With r2SCAN, we obtain for the (10-10) Mg2AuAl surface (No. 194) (half a layer of Al termination above Mg2Au) a workfunction of 3.8 eV.